Within PBEsol, silver tantalate (R-3c) (+3% uniaxial strain parallel to [1-100]) (remark: doubtful) is found to have a reciprocal of the direction-averaged inverse hole effective mass of 1.643 m0.
ordered Zr<sub>0.5</sub>Ti<sub>0.5</sub>O<sub>2</sub> (P-42<sub>1</sub>m) was studied in PBEsol, where its reciprocal of the direction-averaged inverse hole effective mass equals 2.517 m0.
manganite (HMnO<sub>2</sub>) (at 16 GPa) was studied in r2SCAN (remark: doubtful), where its reciprocal of the direction-averaged inverse hole effective mass equals 1.792 m0.
ordered In<sub>0.5</sub>Al<sub>0.5</sub>N (R3m) was studied in PBEsol, where its reciprocal of the direction-averaged inverse hole effective mass equals 0.333 m0.